Calculated properties

Within r²SCAN, N on O's site in amorphous InGaZnO4 of low density (4.75 g/cm³) (at an O site originally bonded to Ga at 1.80 Å, Zn at 1.91 Å, Zn at 2.10 Å) (remark: a learned potential made the glass; not checked against measurements, and a related check on crystals missed; a single hole may be bound too weakly; one site in one model) is found to have a transition level below conduction band (+1/0) of 1.39 eV, a transition level below conduction band (0/-1) of 0.28 eV, a transition level above valence band (+1/0) of 0.20 eV and a transition level above valence band (0/-1) of 1.30 eV.